We ran r2SCAN+rVV10 on monoclinic Ba$_{2}$SiS$_{4}$ [P2$_{1}$/m] (at 600 K) and found that its frequency ω at which the normalized cumulative κ$_{L}$ reaches 50% is 33 cm-1 and its frequency ω at which the normalized cumulative κ$_{L}$ reaches 90% is 140 cm-1. When CuPt-type In$_{0.5}$Ga$_{0.5}$P (at 600 K) is calculated with r²SCAN, the frequency ω at which the normalized cumulative κ$_{L}$ reaches 50% is 58 cm-1 and the frequency ω at which the normalized cumulative κ$_{L}$ reaches 90% is 100 cm-1.